Ag3 Mn1 Pd12 [P4/mmm, #123]; DFT (r2SCAN); μ_0M_s 0.33 T; spin polarization at the Fermi level -31 %
BaMn3O6 [C2/m]; r²SCAN+U; μ_0M_s 1.09 T; spin polarization at the Fermi level 100 %